* gas-phase dissociative ionization e⁻ + InMe2(NEtMe) → InMe2 + NEtMe⁺ (rearranged) + 2 e⁻: r2SCAN-D4//ωB97X-D3(BJ) (remark: not checked against measurements) thermochemical threshold Eth(0 K) 7.77 eV
* gas-phase dissociative electron attachment e⁻ + SiH3(nPr) → SiH2(nPr) + H⁻: r2SCAN-D4//ωB97X-D3(BJ) (remark: not checked against measurements) thermochemical threshold Eth(0 K) 3.05 eV
* the gas-phase dissociative ionization e⁻ + Al(allyl)Me2 → AlMe2 + allyl⁺ + 2 e⁻: B2GP-PLYP-D3(BJ)//ωB97X-D3(BJ) (remark: not checked against measurements) thermochemical threshold Eth(0 K) 10.86 eV
* gas-phase ion-pair process e⁻ + SiH3(OCH2CF3) → SiH3⁺ + OCH2CF3⁻ + e⁻: B2GP-PLYP-D3(BJ)//ωB97X-D3(BJ) (remark: not checked against measurements) thermochemical threshold Eth(0 K) 10.29 eV
* gas-phase dissociative ionization e⁻ + ZnMeCl → ZnMe⁺ + Cl + 2 e⁻: ωB97M-V//ωB97X-D3(BJ) (remark: not checked against measurements) thermochemical threshold Eth(0 K) 11.95 eV
* gas-phase dissociative ionization e⁻ + GeCl2(OMe) → GeCl2⁺ + OCH3 + 2 e⁻: r2SCAN-D4//ωB97X-D3(BJ) (remark: not checked against measurements) thermochemical threshold Eth(0 K) 11.69 eV
* gas-phase dissociative electron attachment e⁻ + BCpCl2 → BCpCl⁻ + Cl: r2SCAN-D4//ωB97X-D3(BJ) (remark: not checked against measurements) thermochemical threshold Eth(0 K) 3.35 eV
* gas-phase negative ion formation via e⁻ + MoO2Br2 → MoO2Br⁻ + Br: r2SCAN-D4//ωB97X-D3(BJ) (remark: not checked against measurements; a ground state's spin is unsure) thermochemical threshold Eth(0 K) 1.39 eV
* gas-phase dissociative electron attachment e⁻ + ZrMeCl → ZrMe⁻ + Cl: ωB97M-V//ωB97X-D3(BJ) (remark: not checked against measurements; a ground state's spin is unsure) thermochemical threshold Eth(0 K) 4.54 eV
* gas-phase dissociative attachment (e + WF3(OH) → OH + WF3⁻): PBE0-D3(BJ)//ωB97X-D3(BJ) (remark: not checked against measurements) thermochemical threshold Eth(0 K) 3.27 eV
* gas-phase dissociative electron attachment e⁻ + WO2(OMe)2 → WO(OMe)2⁻ + O: ωB97M-V//ωB97X-D3(BJ) (remark: not checked against measurements) thermochemical threshold Eth(0 K) 6.27 eV
* electron-induced breakup of a free MoH2F molecule into structurally rearranged MoH2⁺, a neutral fluorine atom and 2 outgoing electrons: ωB97M-V//ωB97X-D3(BJ) (remark: not checked against measurements) thermochemical threshold Eth(0 K) 12.23 eV
* the gas-phase dissociative ionization e⁻ + CH2OMe → OCH3 + CH2⁺ + 2 e⁻, parent molecule: methoxymethyl radical: ωB97M-V//ωB97X-D3(BJ) (remark: not checked against measurements) thermochemical threshold Eth(0 K) 14.43 eV
* gas-phase ion-pair dissociation e⁻ + IrO2I2 → IrO2I⁺ + I⁻ + e⁻: B2GP-PLYP-D3(BJ)//ωB97X-D3(BJ) (remark: not checked against measurements; spin-contaminated) thermochemical threshold Eth(0 K) 6.91 eV
* reaction Ru(NH2)2(g) + e⁻ → Ru(NH2)(g) + NH2⁺(g) + 2e⁻: r2SCAN-D4//ωB97X-D3(BJ) (remark: not checked against measurements; a ground state's spin is unsure) thermochemical threshold Eth(0 K) 14.29 eV
* electron-impact cracking of AsOF2 gas to AsOF⁺ + F + 2e⁻: B2GP-PLYP-D3(BJ)//ωB97X-D3(BJ) (remark: not checked against measurements) thermochemical threshold Eth(0 K) 13.62 eV
* gas-phase dissociative ionization e⁻ + GeMeI2 → GeMeI⁺ + I + 2 e⁻: PBE0-D3(BJ)//ωB97X-D3(BJ) (remark: not checked against measurements) thermochemical threshold Eth(0 K) 9.96 eV
* the gas-phase dissociative electron attachment e⁻ + ZnCl(NEtMe) → ZnCl + NEtMe⁻: ωB97M-V//ωB97X-D3(BJ) (remark: not checked against measurements) thermochemical threshold Eth(0 K) 2.31 eV
* gas-phase dissociative ionization e⁻ + MoCl5(OMe2) → MoCl5⁺ + Me2O + 2 e⁻: ωB97M-V//ωB97X-D3(BJ) (remark: not checked against measurements; far from the other functionals) thermochemical threshold Eth(0 K) 10.13 eV
* the gas-phase ion-pair formation e⁻ + TaCl5(SMe2) → TaCl5⁻ + Me2S⁺ + e⁻: r2SCAN-D4//ωB97X-D3(BJ) (remark: not checked against measurements) thermochemical threshold Eth(0 K) 6.94 eV
* dissociative ionization of gaseous (SiH3)2O into SiH2(OSiH3) + H⁺ + 2 e⁻ by electron impact: r2SCAN-D4//ωB97X-D3(BJ) (remark: not checked against measurements) thermochemical threshold Eth(0 K) 17.35 eV
* reaction ZnCl2(C2H4)(g) + e⁻ → ZnCl2(g) + C2H4⁺(g) + 2e⁻: PBE0-D3(BJ)//ωB97X-D3(BJ) (remark: not checked against measurements) thermochemical threshold Eth(0 K) 10.56 eV
* the gas-phase dissociative electron attachment e⁻ + CHFBr → CHBr⁻ + F: B2GP-PLYP-D3(BJ)//ωB97X-D3(BJ) (remark: not checked against measurements) thermochemical threshold Eth(0 K) 3.38 eV
* gas-phase dissociative electron attachment e⁻ + SnCl(OEt) → Sn(OEt)⁻ + Cl: CCSD(T)//ωB97X-D3(BJ) (remark: not checked against measurements) thermochemical threshold Eth(0 K) 3.19 eV